At the DFT-PBEsol level, CaMgPd (Pnma, #62) shows a formation energy from the elements of -0.6 eV atom⁻¹. According to DFT-r2SCAN, ScPd2Sn (P63/mmc, #194) has a formation energy from the elements of -0.8 eV atom⁻¹. According to DFT-r2SCAN, Al5P4Sb (I-4, #82) has a formation energy from the elements of -0.6 eV atom⁻¹. According to MACE-MPA-0 (machine-learned potential), potassium tetrachloroferrate(III) (P21/c, #14) has a formation energy from the elements of -1.4 eV atom⁻¹. At the DFT-HSE06 level, Ga7N3As4 (R3, #146) shows a formation energy from the elements of -0.3 eV atom⁻¹. According to SCAN+rVV10, WAlO4 (Cmmm, #65) (remark: doubtful: it includes the strain energy of another functional's geometry) has a formation energy from the elements of -2.7 eV atom⁻¹. According to PET-OMat-S (machine-learned potential), Ti13Ni2 (P-1, #2) has a formation energy from the elements of -0.1 eV atom⁻¹. According to DFT-r2SCAN, Zr2Ti3C5 (Immm, #71) has a formation energy from the elements of -1.0 eV atom⁻¹. At the DFT-r2SCAN level, Co3Pt4Cu (P4/mmm) shows a formation energy from the elements of -0.2 eV atom⁻¹. At the DFT (LDA) level, ZrTa2C (Cmmm, #65) (remark: doubtful: it includes the strain energy of another functional's geometry) shows a formation energy from the elements of -0.4 eV atom⁻¹. At the vdW-DF level, Cs3RbSn4Bi4 (Cm, #8) (remark: doubtful: it includes the strain energy of another functional's geometry) shows a formation energy from the elements of -0.4 eV atom⁻¹. At the DFT-HSE06 level, Ti5WRu6 (Immm) (remark: doubtful: it includes the strain energy of another functional's geometry) shows a formation energy from the elements of -0.8 eV atom⁻¹. According to DFT-r2SCAN, Ag2Si4Bi5As (P1) has a formation energy from the elements of 0.3 eV atom⁻¹. At the DFT (LDA) level, Al6P5As (C222, #21) (remark: doubtful: it includes the strain energy of another functional's geometry) shows a formation energy from the elements of -0.6 eV atom⁻¹. At the PET-OMAD-S (machine-learned potential) level, Mg2RuGa (P63/mmc, #194) shows a formation energy from the elements of -0.2 eV atom⁻¹. According to DFT-HSE06, WRu2Ga (P4/mmm, #123) (remark: doubtful: it includes the strain energy of another functional's geometry) has a formation energy from the elements of -0.3 eV atom⁻¹. At the DFT-r2SCAN level, TaIr (Pmma) shows a formation energy from the elements of -0.6 eV atom⁻¹. According to MACE-MPA-0 (machine-learned potential), tantalum diselenide (C2/m, #12) (remark: doubtful: it includes the strain energy of another functional's geometry) has a formation energy from the elements of -0.8 eV atom⁻¹. According to MACE-MPA-0 (machine-learned potential), BaPb2S3 (P-3m1, #164) has a formation energy from the elements of -1.0 eV atom⁻¹. At the r²SCAN-L level, Ca2Cu4SiGe (P-3m1, #164) (remark: doubtful: it includes the strain energy of another functional's geometry) shows a formation energy from the elements of -0.3 eV atom⁻¹. At the MACE-MPA-0 (machine-learned potential) level, SrZnRhSn2 (P4/nmm, #129) shows a formation energy from the elements of -0.5 eV atom⁻¹. At the DFT-HSE06 level, Mg2BN2Br (C2/c, #15) shows a formation energy from the elements of -1.2 eV atom⁻¹. According to PET-OMat-S (machine-learned potential), BaMg2Zn2Ge2 (R-3m, #166) has a formation energy from the elements of -0.3 eV atom⁻¹. According to PBEsol+D3, Na3Cu3P2S8 (P1, #1) (remark: doubtful: it includes the strain energy of another functional's geometry) has a formation energy from the elements of -0.7 eV atom⁻¹. At the DFT (LDA) level, ScPtAgZn (F-43m) (remark: doubtful: it includes the strain energy of another functional's geometry) shows a formation energy from the elements of -0.6 eV atom⁻¹. According to PET-OMAD-S (machine-learned potential), IrRhZnAl (F-43m, #216) has a formation energy from the elements of -0.7 eV atom⁻¹. At the DFT-HSE06 level, KAu3Sn3 (Pmmn) (remark: doubtful: it includes the strain energy of another functional's geometry) shows a formation energy from the elements of -0.2 eV atom⁻¹. According to DFT-HSE06, TaNbWMo3 (P21/m, #11) (remark: doubtful: it includes the strain energy of another functional's geometry) has a formation energy from the elements of -0.1 eV atom⁻¹. According to MACE-MPA-0 (machine-learned potential), YFe4Sn6 (I-42m, #121) has a formation energy from the elements of -0.1 eV atom⁻¹. According to DFT-HSE06, δ-TaNO has a formation energy from the elements of -2.0 eV atom⁻¹. According to DFT-HSE06, SrPtTeO6 (P312, #149) has a formation energy from the elements of -1.4 eV atom⁻¹. According to rVV10, TaPt2S2Se4 (Cm, #8) has a formation energy from the elements of -0.5 eV atom⁻¹.